Calculated properties

gaseous Co(EtCp)F, name: (ethylcyclopentadienyl)fluorocobalt
functional: B2GP-PLYP-D3(BJ)//ωB97X-D3(BJ)
remark: not checked against measurements
vertical IP: 8.50 eV
vertical electron affinity EA_v: 1.49 eV
adiabatic electron affinity E_ea: 1.63 eV
first VDE of the corresponding monoanion: 1.66 eV

gaseous MnCp(OH), name: (cyclopentadienyl)(hydroxo)manganese
functional: CCSD(T)//ωB97X-D3(BJ)
remark: not checked against measurements
vertical IP: 8.10 eV
adiabatic ionization energy (AIE): 7.84 eV

gaseous Sc(OH)(OEt)2, name: diethoxo(hydroxo)scandium
functional: CCSD(T)//ωB97X-D3(BJ)
remark: not checked against measurements
vertical IP: 9.65 eV
adiabatic ionization energy (AIE): 9.02 eV
adiabatic electron affinity E_ea: 0.28 eV
first VDE of the corresponding monoanion: 0.60 eV

gaseous LaEt2(OH), name: diethyl(hydroxo)lanthanum
functional: B2GP-PLYP-D3(BJ)//ωB97X-D3(BJ)
remark: not checked against measurements
vertical IP: 7.49 eV
IE_ad (rearranged cation structure): 6.51 eV
adiabatic electron affinity E_ea: 0.33 eV
first VDE of the corresponding monoanion: 0.55 eV

gaseous SbMe2(OiPr), name: isopropoxodimethylantimony
functional: r2SCAN-D4//ωB97X-D3(BJ)
remark: not checked against measurements
vertical IP: 8.26 eV
adiabatic ionization energy (AIE): 7.82 eV

gaseous Co(CO)2(NO)(SMe2), name: dicarbonyl(dimethyl sulfide)(nitrosyl)cobalt
functional: ωB97M-V//ωB97X-D3(BJ)
remark: not checked against measurements; the double hybrid and the other functionals disagree; spin-contaminated
vertical IP: 7.33 eV

gaseous TiCl3(Me-amd), name: trichloro(N,N'-dimethylacetamidinato)titanium
functional: ωB97M-V//ωB97X-D3(BJ)
remark: not checked against measurements
vertical IP: 8.76 eV
adiabatic ionization energy (AIE): 8.19 eV
vertical electron affinity EA_v: 1.77 eV
adiabatic electron affinity E_ea: 2.35 eV
first VDE of the corresponding monoanion: 2.82 eV

gaseous W(C2Me2)(CO)5, name: (2-butyne)pentacarbonyltungsten
functional: PBE0-D3(BJ)//ωB97X-D3(BJ)
remark: not checked against measurements
vertical IP: 7.37 eV
adiabatic ionization energy (AIE): 7.14 eV
adiabatic electron affinity (anion is a weakly bound complex of fragments): 1.00 eV
anion VDE (anion is a weakly bound complex of fragments): 2.03 eV